DFT results

Calculations on the (001) surface of Sc$_{2}$CO (space group I4$_{1}$/amd) with r2SCAN yield a vacuum work function of 3.2 eV.
With r2SCAN, we obtain for alpha-hafnium nitride iodide an electronic part of the relative permittivity at the r²SCAN level of 5.56.
Calculations on SiAs$_{2}$O$_{7}$ (space group P6$_{3}$/m) with r2SCAN yield a heat of formation of -1.7 eV/atom.
With r²SCAN+rVV10, we obtain for the (001) surface of Zr$_{2}$Au (space group I4/mmm) (another termination) a γ$_{surf}$ of 1.9 J m⁻².